Calculated properties

Formula; Space group; System; Method; Remark; Energy of substitution [eV]
monoclinic Ga2S3; Cc; Sb substituting for S (site 1 of 3), 1 in 24; DFT-PBEsol; -; 2.30
KZn4P3; R-3m; Se substituting for P (6-fold site), 1 in 12; DFT-r2SCAN; -; -0.04
vanadium telluride (V2Te); P4/nmm, No. 129; Se substitutional on Te, 1/8 substitution; DFT-r2SCAN; doubtful: it includes the strain energy of another functional's geometry; -0.95
α′-InAg3; -; Ge substitutional on Ag, 1/24 substitution; PET-OMat-S (machine-learned potential); -; 0.52
Pb2As3O6Br; P21/m, No. 11; Si substitutional on As (site 1 of 3), 1/12 substitution; r2SCAN+rVV10; -; -1.29
AgBC4N4; P-43m, No. 215; Au substitutional on Ag, 1/4 substitution; DFT-HSE06; doubtful: it includes the strain energy of another functional's geometry; 1.00
Ti-Ir-Rh compound Ti3IrRh2; P4/mmm, No. 123; Mg substitutional on Ti (next to 4 Ir, 4 Rh and 4 Ti), 1/12 substitution; DFT-PBEsol; -; 0.32
TiRhPdGa; I-4m2; Pb substituting for Ga, 1 in 8; DFT-PBEsol; -; 1.85
scheelite-type WBaO4; I41/a, No. 88; Ce substitutional on W, 1/4 substitution; DFT-PBEsol; -; 3.03
CdSiP2 chalcopyrite; -; N substitutional on P, 1/16 substitution; DFT-r2SCAN; -; 0.10
Cd2Hg2Se3Te; P3m1; As substituting for Se (next to 1 Cd and 3 Hg), 1 in 12; PET-OMat-S (machine-learned potential); -; 1.07
BaIrP; P213; Se substituting for P, 1 in 8; r2SCAN+SOC; doubtful: it includes the strain energy of another functional's geometry; 0.31
calcium hafnium oxide (Ca2HfO4); Pbam, No. 55; Zr substitutional on Hf, 1/4 substitution; DFT-HSE06; doubtful: it includes the strain energy of another functional's geometry; 0.15
Pt3Sn2S2Se8; P3m1, No. 156; Te substitutional on S (next to 3 Pt), 1/6 substitution; r2SCAN+D3(BJ); -; 0.08
NiCuGa4; Fmmm; Li substituting for Ni, 1 in 4; DFT-r2SCAN; -; 0.80
V5RuGe2; P-4m2; Cu substituting for Ru, 1 in 4; r2SCAN+rVV10; -; 2.05
Sc4AgCu2Zn; R-3m; Cd substituting for Cu, 1 in 8; MACE-MPA-0 (machine-learned potential); -; 0.00
K2NiF4-type Ca2SiO4; -; Au substitutional on Ca, 1/10 substitution; MACE-MPA-0 (machine-learned potential); -; 7.38
Al3N2P; I-4m2, No. 119; Se substitutional on P, 1/9 substitution; PET-OMat-S (machine-learned potential); -; -0.15
beta-Nb2C; P-31m; Mn substituting for Nb, 1 in 18; DFT-PBEsol; -; 1.25
PbFCl-type CaHCl; -; Br substitutional on Cl, 1/16 substitution; optPBE-vdW; doubtful: it includes the strain energy of another functional's geometry; 0.56
Sr-In-Sn compound Sr2InSn; P21/m, No. 11; La substitutional on Sr (next to 4 In and 3 Sn), 1/16 substitution; SOGGA; doubtful: it includes the strain energy of another functional's geometry; -0.12
GaIn2As2Sb; P1, No. 1; Zn substitutional on Ga (next to 3 As and 1 Sb), 1/6 substitution; DFT-r2SCAN; -; 0.45
La2NiZn3; Pmm2; Ga substituting for Zn (next to 1 Ni and 2 Zn), 1 in 12; DFT-HSE06; -; -0.60
Nb-V-Al compound Nb2V3Al; R-3m, No. 166; Mo substitutional on vanadium, 1/12 substitution; DFT-r2SCAN; -; -0.24
Sr4Bi2Sb; I-42d; Sn substituting for Sb, 1 in 4; r2SCAN+SOC; -; 1.65
copper mercury gallium telluride (CuHg2GaTe4); I-42m, No. 121; Ag substitutional on Cu, 1/4 substitution; WC; -; -0.10
Hf2S; P63/mmc; Sr substituting for Hf, 1 in 16; DFT (LDA); doubtful: it includes the strain energy of another functional's geometry; 2.11
Sc-Ti-Fe compound ScTi2Fe3; P4/mmm, No. 123; W substitutional on Ti, 1/8 substitution; DFT-HSE06; -; 0.39
tungsten arsenide (WAs2); C2/m, No. 12; vanadium substitutional on W, 1/12 substitution; DFT-PBEsol; -; -1.11
strontium gallium telluride (SrGa2Te4); Cccm, No. 66; Ag substitutional on Sr, 1/4 substitution; DFT-r2SCAN; -; 4.95
SnGe3S2Te2; Pm, No. 6; Al substitutional on Ge (next to 1 S), 1/12 substitution; DFT-HSE06; doubtful: it includes the strain energy of another functional's geometry; -0.26